Computed values

r2SCAN run on Fe7Co [I4/mmm], neutral missing Fe atom (v(Fe)) (site 1 of 3), 32-atom simulation cell finished: density of states within about 0.4 eV of the Fermi level = 0.606 states/eV per atom, spin polarisation near the Fermi level = -55.82 %, net spin moment of the cell = 79.6 μB, largest spin moment on one atom = 2.933 μB
LDA run on YbRu2Si2 [I4/mmm] finished: density of states within about 0.2 eV of the Fermi level = 0.370 states/eV per atom
r²SCAN+D3(BJ) run on Nb3VS8 [Imm2] finished: energy of formation = -1.24 eV/atom
r²SCAN+rVV10+SOC run on TiWMo2Co12 [P-6m2], Ta atom occupying a Mo lattice site (Ta(Mo)), 1/6 substitution finished: density of states within about 0.4 eV of the Fermi level = 0.835 states/eV per atom